the aqueous oxidation of the Si-Si bond of SiH2F-SiH3 (a cluster model of silicon) by peracetic acid, 3 further explicit waters, etchant at 1 mol/L, multistep oxidation / LC-ωPBE-D3(BJ)/SMD//B3LYP-D4 (remark: this method missed its lab check) / Gibbs energy of the reactant complex relative to the separated reactants (25 °C) 23.6 kJ/mol / Gibbs energy of the first transition state relative to the separated reactants (Si-O forms and 2 H transfers, 25 °C) 35.6 kJ/mol / Gibbs energy of the intermediate relative to the separated reactants (adduct, 25 °C) 33.8 kJ/mol / Gibbs energy of the second transition state relative to the separated reactants (Si-O forms, Si-Si breaks, O-O breaks and 2 H transfers, 25 °C) 93.9 kJ/mol / Gibbs energy of the product complex relative to the separated reactants (25 °C) -507.9 kJ/mol
gas-phase reaction NH3 + Si(CH3)(OSiH3)3 → CH4 + Si(NH2)(OSiH3)3, second reactant: a molecular model of a methyl; surface modeled: a low-k organosilicate / transition-state theory with Eckart tunneling on ωB97M-V//ωB97X-D3(BJ) (remark: not checked against measurements) / log10 of the rate constant in cm³ molecule⁻¹ s⁻¹ (100 °C, high-pressure limit) -42.2 / log10 of the rate constant in cm³ molecule⁻¹ s⁻¹ (200 °C, high-pressure limit) -36.2 / log10 of the rate constant in cm³ molecule⁻¹ s⁻¹ (300 °C, high-pressure limit) -32.2 / log10 of the rate constant in cm³ molecule⁻¹ s⁻¹ (400 °C, high-pressure limit) -29.3
amorphous GaZnO_x (Ga/Zn = 5/1), O atom (bonded to 2 Ga and 1 Zn; 2.90 Å from the defect) at an O vacancy (charge +2; the missing O was bonded to 3 Ga; nearest metals Ga at 2.3 Å, Ga at 2.3 Å, Ga at 2.6 Å, Ga at 2.8 Å and Ga at 3.5 Å) / r²SCAN (remark: not checked against measurements; a learned potential made the glass; without the cell's charged background, about 0.2 eV higher per unit of positive charge; with the core hole its sign may differ) / initial-state O 1s binding-energy shift (relative to its element's mean in the defect-free film) 0.18 eV / initial-state O 1s binding-energy shift (relative to the same atom without the defect) 0.29 eV
reaction TaF₄(OH)(g) → TaF₃(OH)(g) + F(g) / PBE0-D3(BJ)//ωB97X-D3(BJ) (remark: not checked against measurements) / bond dissociation energy at 0 K 5.90 eV
T-phase (P4mm) PbTiO₃ (001) layer between two grounded Pt (001) contacts, thickness 17 cation planes, terminated by TiO₂, in-plane biaxial strain -2%, face-centered cubic platinum strained to match the ferroelectric, abrupt junctions, single-domain state / PBEsol with a finer k-mesh on r2SCAN+rVV10 geometries (remark: the same calculation in r2SCAN+rVV10 missed its lab check; includes any change in the interface's bonding) / change in the electron barrier on polarization switching (pointing away from the electrode minus toward it) -0.19 eV
BaTiO3 in P4mm, (100) surface, tetragonal perovskite structure, 15.9 Å slab, relaxed in the 1×1 cell, cut between atomic planes 1.99 Å apart, with Ti and O outermost on one side and Ba and O on the other, on the side cut with Ba and O outermost, for the O atom 1.91 Å below the outermost atom / r²SCAN (remark: in r2SCAN the structure is unstable, or nearly so, even before it's strained; may depend on the slab's thickness) / outward displacement from the bulk site 0.02 Å / lateral displacement from the bulk site 0.00 Å / Bader charge -1.31 e / shortest O-Ti distance 1.992 Å
Si-Si bond cleavage in SiH₂(OH)-Si(SiH₃)₃ (a cluster model of silicon) by F⁻ in aqueous solution, associative attack at 1 molar etchant, with 3 more water molecules included explicitly / LC-ωPBE-D3(BJ)/SMD//B3LYP-D4 (remark: this method missed its lab check; B3LYP-D4 and ωB97M-V disagree, so the saddle may be misplaced) / Gibbs energy barrier at 25 °C (largest rise from the reactants or any minimum reached first) 64.9 kJ/mol / log10 of the Eyring rate per bond in s⁻¹ (25 °C, 1 mol/L of etchant) 1.4
the reaction CCCCC* → CCCC* + C* on Ru/Si-terminated CsCl-type RuSi(110) / harmonic transition-state theory on optB88-vdW//rev-vdW-DF2 (remark: the same calculation in rev-vdW-DF2 missed its lab check on barriers; the surface itself rearranges) / log10 of the backward rate constant in s⁻¹ (300 °C, per site at unit coverages) -0.6
adsorbed MoBr₄ on Mo(110) with preadsorbed Br at 5.3 atoms/nm², periodic surface cell of 1.12 square nanometres / rev-vdW-DF2 (remark: it may split as it lands) / net Bader charge on the adsorbate -1.03 e / work function change on adsorption 0.12 eV / highest harmonic wavenumber of the adsorbate 237 cm-1
peroxy linkage formed by self-trapped holes (charge state +2) in an amorphous oxide of Ga and Zn in the atomic ratio 1:2, on atoms within a few Å of an O site at the VBM, initial O–Zn bond lengths 1.81, 1.89 and 1.89 Å, EF at the CBM, relative to the pristine film / r²SCAN (remark: a learned potential made the glass; not checked against measurements, and a related check on crystals missed; one site in one model; the holes would rather be in the valence band) / formation energy (charge +2) 3.55 eV
amorphous HfO₂ surface at a coverage of 6.7 OH per nm², surface Hf atom (bonded to 6 O, and to F of the adsorbate; 3.3 Å below the adsorbate-free surface's top heavy atom) beside intact adsorbed BF3, surface coverage 0.84 nm⁻² / PBEsol ΔSCF on r2SCAN+rVV10 geometries (remark: its lab check passed, but had no case like this; one small patch, and a learned potential made the glass; a bond of the surface opens; less sure for a transition metal in a compound) / core-level Hf 4f7/2 binding-energy shift (relative to the substrate's own line) 0.39 eV
pair of neutral He and Ar atoms in vacuum, energetically lowest electronic state obtained / scalar-relativistic r2SCAN / energy of the next electron configuration found above the lowest (0.05 Å apart) 0.86 eV / energy of the next electron configuration found above the lowest (0.07 Å apart) 0.68 eV / energy of the next electron configuration found above the lowest (0.1 Å apart) 0.35 eV / energy of the next electron configuration found above the lowest (0.125 Å apart) 0.57 eV / energy of the next electron configuration found above the lowest (0.25 Å apart) 0.98 eV / energy of the next electron configuration found above the lowest (0.7 Å apart) 0.96 eV